First-principles data

Formula & Case & Theory & Remark & Fermi level, counted upwards from the conduction band minimum, at which the ion takes two electrons and parts into a neutral O vacancy and a distant ion (charge +1) [eV] \\
\hline
substitutional chlorine impurity (Cl_O) in amorphous InGaZnO4 prepared by melt quenching at 270 K/ps & fourfold-coordinated O site, originally 1.87 Å from Ga, 2.03 and 2.05 Å from two Zn, 2.26 Å from In & HSE06 (relaxed in HSE06) & a learned potential made the glass; not checked against measurements; one site in one model; includes a lasting rearrangement of the glass & 0.77 \\
F on O's site in amorphous In-Ga-Zn oxide (In:Ga:Zn = 5:1:3) & at an O site originally bonded to Zn at 2.06 Å, In at 2.09 Å, In at 2.12 Å, In at 2.46 Å & HSE06 hybrid DFT & a learned potential made the glass; not checked against measurements; one site in one model & 0.98 \\